Simulation summary

At the harmonic transition-state theory on RPBE//rev-vdW-DF2 level, CH3C(CH3)N_ads → CH3C(CH2)N_ads + H_ads on aluminum-terminated theta-phase CuAl2(001) shows a log10(k1/s⁻¹), forward step, T = 200 °C of 5.1, a log10(k1/s⁻¹), forward step, T = 300 °C of 6.5, a log10(k1/s⁻¹), forward step, T = 400 °C of 7.6 and a lg(k_rev/s⁻¹) at 300 °C, site-normalised, unit coverages of 6.9.
At the r²SCAN+rVV10//rev-vdW-DF2 level, SiCl2CH3 adsorbed on Si/Ti-terminated Ti5Si3(0001) (remark: the same calculation in rev-vdW-DF2 missed its lab check; run without spin, with rev-vdW-DF2's change with spin added; the program warned about an electronic state) shows a formation energy w.r.t. CH4(g) + SiH4(g) + HCl(g) + H2(g) of -4.15 eV.
At the transition-state theory with Eckart tunneling on PBE0-D3(BJ)//ωB97X-D3(BJ) level, gas-phase silyl group transfer between Ga(CH3)3 and SiH2Cl2 producing Ga(SiHCl2)(CH3)2 and CH4 (remark: not checked against measurements) shows a log₁₀ of the rate coefficient in cm³ molecule⁻¹ s⁻¹ at 100 °C in the high-pressure limit of -30.1, a log₁₀ of the rate coefficient in cm³ molecule⁻¹ s⁻¹ at 200 °C in the high-pressure limit of -26.9, a log₁₀ of the rate coefficient in cm³ molecule⁻¹ s⁻¹ at 300 °C in the high-pressure limit of -24.7 and a log₁₀ of the rate coefficient in cm³ molecule⁻¹ s⁻¹ at 400 °C in the high-pressure limit of -23.1.
At the harmonic transition-state theory on rev-vdW-DF2 level, CHCCHC* dissociation to 2 CHC* on Ru(10-11) (remark: this method missed its lab check on barriers) shows a log10(k1/s⁻¹), forward step, T = 200 °C of 4.5, a log10(k1/s⁻¹), forward step, T = 300 °C of 6.1, a log10(k1/s⁻¹), forward step, T = 400 °C of 7.3 and a lg(k_rev/s⁻¹) at 300 °C, site-normalised, unit coverages of 2.4.
According to rev-vdW-DF2//r²SCAN+rVV10, the reaction Hf(OCH3)3* + F* → Hf vacancy + HfF(OCH3)3(g) at a top Hf atom (originally bonded to 5 F and 1 O) on a-HfO2 surface, F surface density 6.7 nm⁻² (1.19 nm^2 surface supercell) (remark: not checked against measurements; one patch of a glass that a learned potential made; the surface is metastable, as it has a lower form) has a desorption energy of the etching product of 4.31 eV.
According to HSE06 on r²SCAN geometries, a Zn atom (neighbours O at 1.92, 1.97 and 2.07 Å; nearest metal Zn at 2.70 Å; 1.84 Å from the defect) at an O vacancy (charge +1; the missing O was bonded to 1 In and 2 Zn; nearest metals Zn at 1.8 Å, In at 2.1 Å, Zn at 2.5 Å, In at 3.5 Å and In at 3.5 Å) in amorphous oxide of In and Zn in the atomic ratio 2:1 (remark: not checked against measurements; a learned potential made the glass; the isotropic part lacks core polarization; this form is never the stable one in HSE06) has an A_iso(⁶⁷Zn) of 177 MHz, a ⁶⁷Zn hyperfine coupling Axx (smallest-magnitude principal value) of 166 MHz, an intermediate-magnitude principal value of the ⁶⁷Zn hyperfine tensor of 169 MHz and a largest-magnitude ⁶⁷Zn A-tensor principal component of 197 MHz.
According to RPBE, interstitial H at the metastable form of the coincidence interface of NiAl(110) with N-terminated wurtzite AlN(000-1) (areal solute density 1/0.93 nm⁻², commensurate 8:11 surface cells, θ = 12.4°, ε(AlN) = 3.7%, -2.7%) (remark: the same calculation in r2SCAN missed its lab check; an idealized interface, with no sites tried inside the AlN; the clean interface may be only metastable; the conductor would break within itself first; the fracture surfaces are metastable; includes a transfer of charge that parted faces wouldn't have) has a Rice-Wang change in work of separation per solute atom, solute on the AlN fracture surface (negative if embrittling) of -2.44 eV.
At the RPBE-D3//r²SCAN+rVV10 level, HfCl4 adsorbed on hydroxylated tetragonal SrTiO3(001), SrO-ended, with 3.3 OH that bridge two Sr and 3.3 lattice OH per nm² (coverage 0.83 per nm², intact) (remark: not checked against measurements; the real surface's reconstruction is left out; the surface is metastable, as it has a lower form; a bond of the surface opens) shows an energy of adsorption, negative when adsorption is favorable of -3.31 eV.
At the rev-vdW-DF2//r²SCAN+rVV10 level, the reaction [C4H12NSi]* + Mo(NtBu)2(NMe2)2 → NMe2* + [C4H12NSi]Mo(NtBu)2(NMe2)* (Mo(NtBu)2(NMe2)2 = bis(tert-butylimido)bis(dimethylamido)molybdenum) at a full inhibitor layer of bis(dimethylamino)dimethylsilane (bound by SiMe2(NMe2)2 → SiC4H12N* + C2H6N*; 1.3 per nm²) on clean (110) facet of W (simulation cell cross-section 1.48 nm²) (remark: not checked against measurements; a higher saddle may lie on the way) shows a ΔETS (vs. separated reactants) of 2.88 eV and an Ea from the adsorbed state of 3.53 eV.
According to r²SCAN+rVV10//rev-vdW-DF2, Al–amidinate cleavage on Al/Co-terminated CoAl(110) (Al(N(CH3)2)2(Me-amd)* → Al(N(CH3)2)2* + Me-amd*) (Me-amd: N,N'-dimethylacetamidinate) (remark: this method puts whole depositions too far uphill; the slab's lower magnetic state isn't used) has an energy change of the surface reaction, each species adsorbed on its own of -0.52 eV.
At the r2SCAN meta-GGA level, the H(i)-Vac(Zr) complex in monoclinic zirconium dioxide (charge -3, C1 symmetry, atom: the defect's H, with 1 O as neighbours) (remark: the structure may be metastable in r2SCAN) shows a d(H···O) to the closest acceptor that O–H points towards of 1.83 Å, a D···A distance (O–H···O, nearest acceptor faced by the bond) of 2.75 Å and an O-H···O angle to the nearest acceptor that the O-H bond points toward of 153 deg.
According to HSE06 + Boltzmann transport with a constant mean free path, parkerite-type Pd3Bi2Se2 (r2SCAN-relaxed structure, c < b < a) (remark: not checked against measurements) has a three-axis-averaged transverse orbital Δρ/ρ(0) at Bℓ = 100 T nm (ℓ the mean free path) of 1.5 %, a three-axis-averaged transverse orbital Δρ/ρ(0) at Bℓ = 1000 T nm (ℓ the mean free path) of 45 %, a three-axis-averaged longitudinal orbital magnetoresistance at Bλ = 100 T·nm of 0.81 % and a three-axis-averaged longitudinal orbital magnetoresistance at Bλ = 1000 T·nm of 18 %.
According to ωB97M-V//PBE0-D3(BJ), the gas-phase reaction GaEt3(NH2Me) → GaEt3 + MeNH2 (remark: this method missed its lab check) has a bond-breaking enthalpy at 298 K of 80.3 kJ mol⁻¹, a Gibbs free energy of reaction at 298 K and 1 bar of 31 kJ mol⁻¹, a Gibbs free energy of reaction at 500 K and 1 bar of -2 kJ mol⁻¹ and a Gibbs free energy of reaction at 700 K and 1 bar of -35 kJ mol⁻¹.
According to RPBE on r²SCAN geometries, Ru diffusing by the vacancy mechanism in molybdenum disilicide in #139 (Mo-site substitutional–vacancy pair, vacancy also on the Mo site) (remark: not checked against measurements; an upper bound; activation energies built on it missed their lab check) has a migration barrier within the (001) plane of 5.82 eV, an upper bound on the 3D migration barrier of 7.64 eV and an energy of the highest solute–vacancy exchange transition state above the lowest-energy solute–vacancy pair of 4.71 eV.
At the r2SCAN meta-GGA level, an O atom (bonded to 1 In and 3 Zn; 2.93 Å from the defect) at an O vacancy (charge +2; the missing O was bonded to 4 Zn; nearest metals Zn at 1.7 Å, Zn at 2.1 Å, Zn at 2.9 Å, Zn at 2.9 Å and Zn at 3.0 Å) in amorphous oxide of In and Zn in the atomic ratio 1:5 (remark: such values missed their lab check; a learned potential made the glass) shows a C_Q (e²qQ/h) of ¹⁷O of 1.64 MHz and an electric field gradient asymmetry parameter of 0.50.
At the r2SCAN meta-GGA level, substitutional Ta on the Al site at the Σ3 (111)[1-10] symmetric tilt grain boundary of CsCl-type RhAl (0.61 nm² per solute atom) (remark: not checked against measurements) shows a solute binding energy at the most stable site relative to a substitutional site in bulk RhAl, negative if bound of -0.43 eV.